DFT results

interstitial F in amorphous InGaZnO4 (cooled at 3 K/ps), at a site where it rests at charge -1 as a fluoride ion, with F bonded to In at 2.15 Å, In at 2.24 Å, In at 2.29 Å, Fermi level at the conduction band minimum, against ½F2 by DFT (r2SCAN) (remark: a learned potential made the glass; not checked against measurements; one site in one model) -> defect formation energy E^f[X^q] for q = -1 -3.21 eV
polar orthorhombic Hf0.5Zr0.5O2 (space group Pca2₁), (011)-oriented film, ε = -3% (biaxial), one Hf16Zr16O64 special quasirandom structure, monodomain, x1 along the long cell axis, x3 along P referenced to fluorite by DFT (r2SCAN) (remark: not checked against measurements) -> stress-form piezoelectric constant (e33) -1.52 C/m2, stress-form piezoelectric constant (e31) -0.84 C/m2, stress-form piezoelectric constant (e32) -1.37 C/m2, stress-form piezoelectric constant (e15) 0.04 C/m2, stress-form piezoelectric constant (e24) 1.02 C/m2